{"formula": "Ca-Ge codoped zincblende GaN with 25% and 25% of the cations replaced, respectively", "case": "zero stress, one Ga24Ca12Ge12N48 special quasirandom structure (SQS)", "xc": "r2SCAN+rVV10", "cell volume normalised by the number of cation sites [Å^3]": 25.27}
{"formula": "bare rutile SnO2(110)", "case": "ordered monolayer of the alcohol C4H10O (R-OH → RO* + H*, R = butyl, H* on a surface anion), 2.33 molecules per nm², 1 per cell", "xc": "rev-vdW-DF2", "remark": "not checked against measurements; sensitive to the slab's thickness", "reaction energy per molecule relative to the uncoated surface and gas-phase molecules (negative = favorable) [eV]": -2.10, "reaction energy per unit area relative to the uncoated surface and gas-phase molecules (negative = favorable) [eV/nm²]": -4.9}
{"formula": "ferroelectric Pca2_1 Hf0.5Zr0.5O2(001) film sandwiched between O-terminated RuO2(100) electrodes under short-circuit conditions", "case": "8 cation planes thick, ordered alloy, rutile RuO2 strained to fit the film, abrupt single-domain model, polarization counted from cubic fluorite, with 1/2 O removed for each outermost cation at its top interface, polarized away from the top interface", "xc": "r2SCAN+rVV10", "remark": "not checked against measurements; sensitive to spin; sensitive to spin in the reference capacitor; the reference film became distorted at an interface", "change in conduction band offset at the top electrode relative to the stoichiometric interface [eV]": -1.56}
{"formula": "an extra Ni atom in amorphous Zr2Al2O7", "case": "charge +3, Fermi level at mid-gap, mean over cells' lowest sites", "xc": "DFT (r2SCAN)", "remark": "not checked against measurements; a learned potential made the glass", "insertion energy relative to bulk Ni [eV]": 2.41, "solution energy relative to a free Ni atom [eV]": -2.18}
{"formula": "alpha-aluminum oxide", "case": "chlorine–carbon defect pair (Cl_O–C_Al), ground-state configuration in each charge state", "xc": "DFT (r2SCAN)", "remark": "not checked against measurements", "relaxation volume ΔV_rel of the +2 charge state, Fermi energy at the valence band edge [Å^3]": 14.9, "relaxation volume (charge state +2, electron reservoir at the CBM) [Å^3]": 30.8, "strain derivative of the defect formation energy, dE_f/dε, for biaxial tension in the (001) plane, q = +2, EF at the VBM [meV/%]": 2, "strain derivative of the defect formation energy for uniaxial stress along [100] (tensile strain positive), charge state +2, EF at the VBM, minimum over defect orientations [meV/%]": -36, "upper limit over orientations of the formation energy vs. tensile strain slope, uniaxial stress along [100], charge +2, Fermi energy at the valence band edge [meV/%]": 67}
{"formula": "monoclinic ZrO2", "sg": "P21/c", "case": "Cl on O's site next to interstitial H, charge +1, spin 1/2, on the O site with 3 Zr at a mean 2.09 Å, about C1 symmetry, nucleus: Cl with 3 Zr at 2.44 to 2.64 Å and 4 O at 2.65 to 2.81 Å, part of the defect, 2.44 Å from the atom with the most spin", "xc": "r2SCAN on HSE06 geometries", "remark": "this charge is never the stable one; the isotropic part lacks core polarization; in a test radical the isotropic part was over 25% off the all-electron value", "a_iso(³⁵Cl) [MHz]": -1.75, "A_aniso(³⁵Cl) (A∥ = A_iso + 2A_aniso) [MHz]": 0.80}
{"formula": "clean (110) surface of molybdenum", "case": "band of the W-F stretch of F bonded to Mo and W (2 modes per cell) at the reacting site before the step WF5* → WF4* + F* (earlier: WF6 dissociates at its bond to F), 1.1 nm² surface cell", "xc": "DFT-PBEsol", "remark": "such values missed their lab check in r2SCAN+rVV10", "intensity-weighted mean harmonic frequency [cm⁻¹]": 499}
{"formula": "amorphous In-Ga-Zn-O (In:Ga:Zn = 10:1:1)", "case": "In atom (neighbours O at 2.05, 2.06, 2.11, 2.15 and 2.30 Å; nearest metal In at 3.30 Å; 3.4 Å from the defect) at interstitial H (charge +1; as a hydroxyl; nearest metals Ga at 2.4 Å, In at 2.6 Å, In at 2.8 Å, In at 2.9 Å and Zn at 3.2 Å)", "xc": "LAK ΔSCF on r2SCAN geometries", "remark": "not checked against measurements; a learned potential made the glass; includes a lasting rearrangement of the glass; without the cell's charged background, about 0.2 eV higher per unit of positive charge", "ΔEB(In 3d) with respect to the pristine-film In average [eV]": -0.15}